[rMS-RPBEl] intermetallic Mg2PtSn in P63/mmc: theoretical energy gap = 0.00 eV
[PBEsol+DMFT] intermetallic RhCo, (110)-oriented film, t_film ≈ 9 Å, surface ∥ parent {100}_cubic: theoretical energy gap = 0.00 eV
[PBEsol] potassium strontium ruthenium oxide KSr2RuO5 in Immm, (010) slab, d_slab = 9.1 Å (remark: not the ground state): theoretical energy gap = 0.00 eV
[HSE06+D3(BJ)] GeBiTe3 in P-31m, two-dimensional crystal, 1L: theoretical energy gap = 1.63 eV
[r²SCAN] ZnAgPO4 in I-4: theoretical energy gap = 2.40 eV
[PBEsol] ErPd2Sn, (110) film, about 9 Å thick, with La for the outermost Er: theoretical energy gap = 0.00 eV
[HSE12s] (001) ordered Ta0.8Nb0.2C surface in I4/m, d_slab = 6.7 Å: theoretical energy gap = 0.00 eV
[HSE12s] intermetallic VIr3 in P63/mmc: theoretical energy gap = 0.00 eV
[LC-ωPBE] ordered Mg0.2Zn0.2Cd0.6S0.2Te0.8 in Cc: theoretical energy gap = 6.24 eV
[HSE06] calcium tin cadmium oxide CaSnCd2O4 in Pmm2: theoretical energy gap = 1.82 eV
[SCAN] sodium copper selenide NaCu4Se4 in P-3m1: theoretical energy gap = 0.00 eV
[HSE06+D3] magnesium lead bromide MgPbBr4 in P2/m, two-dimensional crystal, 1L: theoretical energy gap = 3.90 eV
[HSE06] Sr3PdSn3Bi2 in P-62m, (10-10) surface, 14.1 Å film: theoretical energy gap = 0.00 eV
[r²SCAN] gadolinium oxide GdO2 in C2/m: theoretical energy gap = 3.61 eV
[HISS] beryllium silver iodide BeAg2I4 in I-42m, (101) slab, d_slab = 11.2 Å: theoretical energy gap = 4.31 eV
[PBEsol+DMFT] NiLaGeN in P4/nmm: theoretical energy gap = 0.00 eV
[v2-sregTM] (101) intermetallic MoCr8 surface in I4/mmm, d_slab = 10.8 Å: theoretical energy gap = 0.00 eV
[HSE06] (10-10) intermetallic MgScCu2 surface in P63/mmc, d_slab = 11.4 Å: theoretical energy gap = 0.00 eV
[HSE06] Fr2AsOF5 in I4mm: theoretical energy gap = 5.18 eV
[HISS] potassium sodium chromium fluoride K2NaCrF6 in Fm-3m: theoretical energy gap = 7.42 eV
[HSE06] Ge2SeTe in Pmc21, sheet, 2 layers (remark: doubtful: the cells may differ in a second way, such as a distortion that only some of them made, so their differences needn't come from the stated change): theoretical energy gap = 0.89 eV
[HSE12s] (100) intermetallic Fe5Sn surface in C2/m, d_slab = 14.3 Å: theoretical energy gap = 0.00 eV
[HSE06] lead sulfide PbS2 in Pa-3, (110) slab, d_slab = 9.7 Å: theoretical energy gap = 1.97 eV
[LDA] intermetallic Sc6NiGa5 in Cmmm: theoretical energy gap = 0.00 eV
[HSE06] (11-20) Ge3SeTe2 surface in P3m1, d_slab = 6.1 Å: theoretical energy gap = 1.09 eV
[PBEsol] Hf8Ti4OsRu3 in I4/mmm: theoretical energy gap = 0.00 eV
[HSE06] Sr3SnGe2F18 in Immm: theoretical energy gap = 8.22 eV
[mTASK] (001) intermetallic BaIn surface in Cmcm, d_slab = 8.2 Å: theoretical energy gap = 0.00 eV
[HSE06] cadmium manganese oxide Cd2Mn3O8 in C2/m, (110) slab, d_slab = 5.0 Å (remark: not the ground state): theoretical energy gap = 2.53 eV
[HISS] Pd6Al5 in Immm, (001) surface, 19.3 Å film: theoretical energy gap = 0.00 eV
[LDA] RuNi2Cu in P-6m2, (11-20) surface, 7.7 Å film: theoretical energy gap = 0.00 eV
[HSE06] (100) intermetallic SrMg4Ga2 surface in Cmmm, d_slab = 4.5 Å: theoretical energy gap = 0.00 eV